DFT results

r²SCAN+rVV10 gives Cs3BP2 (space group C2/c, No. 15) an elastic constant (C11) of 28.2 GPa, an elastic constant (C12) of 12.8 GPa, an elastic constant (C13) of 12.6 GPa, an elastic constant (C22) of 24.4 GPa, an elastic constant (C23) of 12.9 GPa and an elastic constant (C33) of 29.5 GPa.